a-InGaZnO4 obtained at a quenching rate of 3 K ps⁻¹, O atom (bonded to 2 In, 1 Ga and 1 Zn; 3.19 Å from the defect) at interstitial H (charge +1; as a hydroxyl; nearest metals Zn at 2.3 Å, Ga at 2.4 Å, Zn at 2.4 Å, In at 2.6 Å and Zn at 2.7 Å) by LAK on r²SCAN geometries (remark: such values missed their lab check; a learned potential made the glass) -> quadrupole coupling C_Q of ¹⁷O -2.79 MHz